Task: estimate the r2SCAN+rVV10 result for a C atom (bonded to 3 H and Si; one of 3 alike) of intact adsorbed SiMe3Cl on fluorinated monoclinic HfO2(001), with 7.6 bridging F per nm² (coverage 0.95 per nm²) (remark: one of several forms of this termination; the surface is metastable, as it has a lower form; at best metastable, as a reacted form is lower).
Answer: carbon–hydrogen bond length 1.09 Å, carbon–silicon bond length 1.85 Å and perpendicular height above the outermost heavy atom of the adsorbate-free substrate 2.1 Å